Simulation summary

At the PBEsol level, delta-Ni$_{2}$Al$_{3}$ in P$\bar{3}$m1 shows an atomic volume of 14 Å^3/atom.